compound; symmetry; method; result
Ag2TeO3; Pma2; PBE+D3(BJ); "hole mass (harmonic mean over directions) 1.623 m_e; highest zone-centre vibration of the computed cell 610.7 cm⁻¹"
Ti4CN3; Pmmm; r2SCAN meta-GGA; density of states within about 0.4 eV of the Fermi level 0.361 states/eV per atom